Computed values

According to r2SCAN, a Zn atom (neighbours O at 1.84, 1.91 and 1.99 Å; nearest metal Ga at 2.73 Å; 2.0 Å from the defect) at an O vacancy (charge +1; the missing O was bonded to 1 In, 1 Ga and 1 Zn; nearest metals In at 1.9 Å, Zn at 2.0 Å, Ga at 2.6 Å, Ga at 3.7 Å and Ga at 3.9 Å) in amorphous oxide with a metal composition of In:Ga:Zn = 1:2:1 (remark: a learned potential made the glass; this form is never the stable one in HSE06) has a s-channel spin population in the atom's projector augmented-wave sphere of -0.004 electrons, a n$_{p}$↑ − n$_{p}$↓ within the atomic PAW sphere of 0.008 electrons and a local d spin magnetization in the PAW sphere of 0.029 electrons.

At the rev-vdW-DF2 level, an ordered monolayer of the amine C4H11N (R-NH2 → RNH2*, R = butyl) on clean (111) facet of Cu$_{2}$O (packing density 4.84 molecules/nm², 3 per supercell) (remark: not checked against measurements; a non-stoichiometric surface may be more stable; not every molecule is bonded to the surface; includes a rearrangement of the surface) shows a ΔE$_{rxn}$ per molecule (vs uncoated surface + gas, negative if favourable) of -1.54 eV and an areal reaction energy ΔE/A (uncoated surface and gas as reference, ΔE < 0 favorable) of -7.5 eV/nm².